a single Al adatom on Pt(111) under 3% of biaxial tension; PBEsol; distance to the nearest Pt atom (at its lowest site) 2.38 Å; height above the clean surface's outermost atom (at its lowest site) 1.53 Å; Bader charge (at its lowest site) 1.55 e; magnitude of its Hirshfeld spin moment (at its lowest site) 0.00 μB; energy in the hcp hollow less that in the fcc hollow -0.155 eV